Calculated properties

## TlCu6Pd25S14 (No. 6), (10-1) surface plane
DFT (r2SCAN) results
non-dissociative H2 adsorption energy with the r2SCAN functional: -0.72 eV

## Sc8As4S3 (No. 12), (001) surface plane
DFT (r2SCAN) results
non-dissociative H2 adsorption energy with the r2SCAN functional: -0.16 eV

## Ca4Tc5O20 (No. 88), (001) surface plane
DFT (r2SCAN) results
non-dissociative H2 adsorption energy with the r2SCAN functional: -0.10 eV

## Sc5Ir4Si10 (No. 127), (110) surface plane
DFT (r2SCAN) results
non-dissociative H2 adsorption energy with the r2SCAN functional: -0.29 eV